Computed values

Compound & Case & Method & Remark & Oxygen K-edge XAS onset (0.25 Mb cross-section threshold) [eV] & Centre of gravity of the oxygen K-edge X-ray absorption spectrum over 528–548 eV [eV] & X-ray absorption peak energy E$_p$ (O K edge, 1st of 4 peaks) [eV] & E$_{peak}$ (O K-edge XAS, 2nd of 4 peaks) [eV] & hν at O K-edge XAS peak 3 of 4 [eV] & Energy of the 4th of 4 peaks in the oxygen K-edge X-ray absorption spectrum [eV] \\
\hline
non-crystalline InGaZnO$_4$ & O atom (neighbours Ga at 2.03 Å (which has 5 O), In at 2.04 Å (4 O), In at 2.22 Å (6 O); 2.34 Å from the defect) at an O vacancy (charge +2; the missing O was bonded to 2 In and 1 Ga; nearest metals In at 2.3 Å, In at 2.5 Å, Ga at 3.0 Å, In at 3.2 Å and Ga at 3.4 Å), 1 eV broadening, energy scale calibrated to ZnO's measured peak & r²SCAN with half a core hole & such values missed their lab check; a learned potential made the glass & 530.83 & 538.33 & 532.5 & 534.0 & 538.7 & 542.8 \\